1. tetragonal CaNi2Zn4 [#139]: r2SCAN electronic DOS at the Fermi energy 0.54 per eV per atom
2. tetragonal DyOs2Si2 [#139]: r2SCAN B0 180 GPa
3. Y2PtAl6Ge4 [R-3m]: r2SCAN average Bader volume of Y 16.5 Å³, average Bader volume of Pt 40.0 Å³, average Bader volume of Al 8.1 Å³, average Bader volume of Ge 34.5 Å³
4. Sc2SiSe [R-3m]: HSE06 theoretical energy band gap 0.00 eV